Q: What does r²SCAN give for orthorhombic Ba2SiO4 in Pnma?
A: The DOS effective mass m$_{d}$* of the conduction band is 0.74 mₑ, the effective density of states at the conduction band edge at room temperature is 1.6e+19 per cm³, the energy of the next conduction band above the lowest one is 0.17 eV, the hole effective mass m$_{p}$* is 3.9 mₑ, the hole DOS mass m$_{dh}$ is 9.3 mₑ and the effective density of states for holes at room temperature is 7.2e+20 per cm³.

Q: What does r²SCAN+rVV10 give for BaHfTe3 in Pnma?
A: The DOS effective mass m$_{d}$* of the conduction band is 0.92 mₑ, the effective density of states at the conduction band edge at room temperature is 2.2e+19 per cm³, the energy of the next conduction band above the lowest one is 0.00 eV, the hole effective mass m$_{p}$* is 0.64 mₑ, the hole DOS mass m$_{dh}$ is 1.0 mₑ and the effective density of states for holes at room temperature is 2.5e+19 per cm³.

Q: What does r²SCAN give for PuZrF$_{7}$ in #4?
A: The DOS effective mass m$_{d}$* of the conduction band is 15 mₑ, the effective density of states at the conduction band edge at room temperature is 1.4e+21 per cm³, the ΔE to next CB (same spin) is 0.00 eV, the exchange splitting between the conduction band minima of the two spin channels is 1.35 eV, the hole DOS mass m$_{dh}$ is 29 mₑ and the effective density of states for holes at room temperature is 4e+21 per cm³.

Task: estimate the r²SCAN+rVV10 result for C22H18CuEr2N2O18 in #2.
Answer: DOS effective mass m$_{d}$* of the conduction band 9.4 mₑ, effective density of states at the conduction band edge at room temperature 7.2e+20 per cm³, ΔE to next CB (same spin) 0.53 eV, exchange splitting between the conduction band minima of the two spin channels 0.54 eV, hole effective mass m$_{p}$* 34 mₑ and effective mass of holes within the layers 44 mₑ